{"compound": "chalcopyrite AgGaS2", "space_group": "I-42d", "system": "at 4 GPa", "method": "HSE06 hybrid DFT", "calculated minimum direct energy gap [eV]": 2.353, "expt.": "AgGaS2 (chalcopyrite, I-42d) at ambient pressure: band gap 2.73 eV (300 K)"}
{"compound": "titanium arsenide", "space_group": "Fm-3m", "method": "DFT-LDA", "DOS near EF (about ±0.2 eV) [states/eV per atom]": 0.725, "average Fermi velocity [10⁵ m/s]": 4.574, "Hill-averaged shear modulus GH [GPa]": 73.50, "VRH-averaged elastic modulus E [GPa]": 186.9, "C11 [GPa]": 330.7, "C12 [GPa]": 39.45}
{"compound": "cesium hexaiodostannate double perovskite", "system": "(110) biaxial strain, ε = +0.5%", "method": "DFT (PBE)", "ρ_calc [g/cm³]": 4.329, "avg. NN distance rNN [Å]": 3.208, "shortest bond length from I to its first coordination sphere [Å]": 2.911, "first-shell I bond distance (max.) [Å]": 2.913, "relative change in the (110) interplanar spacing [%]": -0.334}
{"compound": "Co6NiPt", "space_group": "P-6m2", "system": "-1% [11-20] uniaxial strain", "method": "PET-OMat-S (machine-learned potential)", "V/N [A^3/atom]": 11.4}